Simulation summary

HSE06 on r2SCAN geometries run on amorphous In-Ga-Zn oxide (In:Ga:Zn = 3:1:1), O atom (bonded to 2 In and 2 Zn; 2.86 Å from the defect) at an O vacancy holding one H (charge -1; as H on metal; the missing O was bonded to 2 In and 1 Zn; nearest metals In at 1.6 Å, In at 2.1 Å, In at 2.2 Å, Zn at 2.6 Å and Zn at 3.1 Å) (remark: such values missed their lab check; a learned potential made the glass; it may ionize in a larger cell; metals trap two of the electrons, and in HSE06 such forms are almost never as stable as charge +1) finished: electric quadrupole coupling constant C_Q of the O-17 nucleus = -2.52 MHz
HSE06 run on alpha-Al2O3 (R-3c), Ni migration by the interstitial mechanism, path: the lowest for long-range travel, charge 0 (remark: not checked against measurements) finished: lowest principal component of the activation elastic dipole tensor, transition state minus the orientation average of the ground state (positive if the crystal expands) = -1.6 eV, intermediate principal value of the saddle-point elastic dipole tensor relative to the orientation-averaged ground state (positive = expansive) = 8.0 eV, largest principal value of the saddle-point elastic dipole tensor relative to the orientationally averaged ground-state dipole tensor (positive for lattice expansion) = 18.6 eV
PBEsol run on polar orthorhombic (Pca21) ZrO2 with Ce on 12.5% of the cation sites, (001) film at -2% biaxial strain, one quasi-random Zr28Ce4O64 cell, single domain, axis 1 the long one and 3 along the polarization as counted from fluorite (remark: not checked against measurements) finished: elastic tensor component C44 = 78 GPa, elastic tensor component C55 = 82 GPa, elastic tensor component C66 = 121 GPa
HSE06 on r2SCAN geometries run on GaAs (F-43m) at 6.25% C occupancy of the As site (1.4×10²¹ C atoms per cm³), periodic dopants in the neutral charge state, lattice vectors of the r2SCAN-relaxed undoped host, spin-orbit effects omitted (remark: not checked against measurements) finished: L-valley energy relative to the conduction band minimum in the undoped host = 0.414 eV, L-valley energy shift with respect to the CB edge due to doping = 0.188 eV
r2SCAN-D4/SMD//B3LYP-D4 with no outer waters run on aqueous conversion of [Cu(C4H4O6)(H2O)2]⁻ (roughly seesaw, singlet, ligand bound by 2 alcohol OH, protonated at coordinated alcohol O ×2) to [Cu(C4H4O6)(H2O)]⁻ (T-shaped, singlet, ligand bound by 1 alcohol OH and 1 carboxyl O, protonated at alcohol O and coordinated alcohol O), balanced by liquid water; ligand, in any protonation state: L-tartrate (remark: not checked against measurements) finished: ΔG⦵ at 25 °C = -2.3 kJ mol⁻¹
ωB97M-V without VV10//ωB97X-D3(BJ) run on gaseous CoF3, name: cobalt trifluoride (remark: not checked against measurements) finished: electronic contribution to the mean static polarizability = 4.49 Å³
transition-state theory on r2SCAN+rVV10 run on bare Mo(110), MoO2Cl2 adsorbed on a full inhibitor layer of ethanol (bound by EtOH → C2H5O* + ½ H2; 5.9 per nm²), less one molecule per cell,, 1.54 nm² cell (remark: not checked against measurements; the reference layer relaxed to a lower form; with estimated vibrations) finished: Arrhenius parameter E_a of molecular desorption at 400 °C = 4.36 eV, log10(A_des / s⁻¹) for molecular desorption at 400 °C = 18.2, common logarithm of k_des in s⁻¹ for the molecularly adsorbed species leaving intact at 250 °C = -23.9, common logarithm of k_des in s⁻¹ for the molecularly adsorbed species leaving intact at 400 °C = -14.5, common logarithm of k_des in s⁻¹ for the molecularly adsorbed species leaving intact at 550 °C = -8.6
PBEsol run on Ru vacancy on the Al/Ru-terminated (103) surface of Os₂Al₃-type Ru₂Al₃, non-reconstructed surface, lowest-γ termination (remark: the same calculation in r2SCAN missed its lab check on pure metals' adatoms; uses lower magnetic states in which it wasn't relaxed) finished: migration barrier parallel to [010] = 1.48 eV, E_f + E_m, diffusion ∥ [010], stoichiometric, 300 °C = 1.67 eV